Calculated properties

crystal & space group & case & functional & N(EF) [states/(eV atom)] \\
\hline
niobium silicide NbSi2 & P6222 & free-standing [10-10] nanowire (d = 0.97 nm), Nb14Si28 per period, 42 atoms in total & r2SCAN & 0.386 \\